Simulation summary

r²SCAN gives Si on Ge's site in α-quartz GeO2 in P3121 (charge 0, C2 symmetry, local vibrational mode: the 9th highest of 10, in a phonon gap) (remark: its lab check passed, but had no case like this) a Δω_harm (²⁸Si→³⁰Si at defect Si) of -1.4 cm-1.

RPBE predicts that Cl diffusion along the Σ7 (321)[-111] symmetric tilt grain boundary in bcc Mo (remark: the same calculation in r2SCAN missed its lab check) has an energy barrier for migration along [-111] of the pair formed by Cl on a Mo site and a Mo vacancy of 1.99 eV, an energy barrier for migration along [1-45] of the pair formed by Cl on a Mo site and a Mo vacancy of 2.14 eV, a Cl interstitial(cy) migration barrier along [-111] of 0.58 eV and a Cl interstitial(cy) migration barrier along [1-45] of 2.87 eV.

r²SCAN+rVV10 predicts that (Zn, Hf) co-doped layered hexagonal Al0.75Sc0.25N with 4.17% Zn and 4.17% Hf on the cation sites, layers held flat (σ = 0, single SQS configuration, Al32Sc12Hf2Zn2N48) has a Q_Bader(Al), mean of 2.51 e, a Q_Bader(Hf), mean of 2.35 e, a Q_Bader(Sc), mean of 1.88 e, a Q_Bader(Zn), mean of 1.11 e and a Q_Bader(N), mean of -2.29 e.

harmonic transition-state theory on optB88-vdW//rev-vdW-DF2 predicts that the CH2C(O)CHC(O)O* + O* → CHC(O)CHC(O)O* + OH* step on the (100) surface of Rh (remark: the same calculation in rev-vdW-DF2 missed its lab check on barriers) has a log10(k_f/s⁻¹) at 200 °C, per site at unit coverages of -0.7, a log10(k_f/s⁻¹) at 300 °C, per site at unit coverages of 1.6, a log10(k_f/s⁻¹) at 400 °C, per site at unit coverages of 3.2 and a log10 of the reverse rate coefficient in s⁻¹ per surface site at 300 °C, for unit coverages of the reacting species of 4.0.

rev-vdW-DF2 gives the reaction RuCp2* → Ru(Cp)* + (Cp)* on Ru(10-15) precovered with 11.8 H per nm² (in-plane cell area 1.69 nm²) a d(Ru–C) at the transition state for the bond being cleaved of 2.79 Å, a magnitude of the imaginary frequency at the transition state in the rigid-slab approximation of 73 cm-1, a transition-state net Bader charge of the adsorbate of -0.30 e and a ZPE correction to the forward barrier of -0.01 eV.

RPBE predicts that Ni at the Σ9 (111)/(-1-15)[1-10] asymmetric tilt grain boundary in fcc Cu (GB solute coverage = 1.0 atoms nm⁻²) (remark: the same calculation in r2SCAN missed its lab check; a lower structure may exist; the solute's site lies off the boundary plane) has an E_seg at the most stable site (reference: most stable site in bulk Cu, negative = bound) of -0.01 eV.

RPBE predicts that a Mn adatom on Ta(110) (prior to any reaction with the substrate) (remark: the same calculation in r2SCAN+rVV10 missed its lab check) has an energy released on adsorbing a free atom from vacuum (positive if exothermic) of 3.01 eV.

HISS + one-dimensional multiphonon theory with HSE06 coupling predicts that a complex of an O interstitial and an O interstitial (O_i–O_i) in InGaZnO4 in P2/m (cation-ordered structure, total magnetic moment 1 μB for q = +1 and 0 μB for q = 0) (remark: one charge is never the lowest (negative U); the pair isn't bound at some charges; one vibration describes it poorly; the carrier changes its orbital on the way; from an extrapolated curve; such values missed their lab check badly, and real capture can be far faster) has a direct multiphonon hole capture cross-section at 300 K, charge state 0 of 2.1e-15 cm².

HSE06 on r²SCAN geometries predicts that magnesium-doped 4H-SiC (P6_3mc) containing 3.0×10²¹ cm⁻³ of substitutional Mg_Si (6.25% of that sublattice) (neutral impurity under periodic boundary conditions, cubic-like (k) site surrounded by 4 C, site-symmetry group 3m, cell held at the undoped r2SCAN lattice, without spin-orbit coupling) (remark: not checked against measurements; another form is close in energy, and other methods may prefer it) has a net magnetic moment per dopant of 2 μ_B, a site-projected magnetic moment of Mg of 0.09 μ_B and a magnetic moment μ_NN on the neighbors of Mg of 0.98 μ_B.

r²SCAN with HSE06 band edges predicts that substitutional B on the La site (B_La) in rhombohedral LaAlO3 (dopant-favourable growth limit, (Δμ_B, Δμ_La) = (-5.25, -8.14) eV with respect to the elements) (remark: not checked against measurements) has a formation energy in the -1 charge state with the Fermi level at the valence band maximum of 8.32 eV and a formation energy in the -2 charge state with the Fermi level at the valence band maximum of 13.10 eV.

r²SCAN on HSE06 geometries gives substitutional Rh on the Hf site (Rh_Hf) in ordered Hf0.5Zr0.5O2 in Pc (polar orthorhombic phase, Hf and Zr in alternate (001) planes, charge 0, spin 1/2, about C1 symmetry, nucleus: Zr with 7 O at 2.06 to 2.29 Å, 3.62 Å from the atom with the most spin) (remark: hardly checked against measurements for such a metal; the isotropic part is numerically unsure by about 3 MHz; the isotropic part lacks core polarization; in a test radical the isotropic part was over 25% off the all-electron value) an isotropic component of the ⁹¹Zr hyperfine tensor of -12.6 MHz.

r²SCAN-D4/SMD//B3LYP-D4 predicts that the oxidation of the Si–H bond in the silicon cluster model SiH(SiH3)(OH)–H by peracetic acid in water (reactants plus 3 explicit H2O, etchant conc. 1 M, multistep oxidative route) (remark: this method missed its lab check) has an activation free energy at 25 °C (largest rise from the reactants or any earlier minimum) of 62.7 kJ/mol and a log10 of the Eyring rate constant per bond (s⁻¹) at 25 °C and 1 M etchant of 1.8.